First-principles data

Formula	Space group	Method	Remark	Alloy formation enthalpy from the P-43m parent compounds Al4As3P and Al4Sb3P [meV per atom]
Al4SbAs2P	P-42m	LDA	doubtful: it includes the strain energy of another functional's geometry	20.99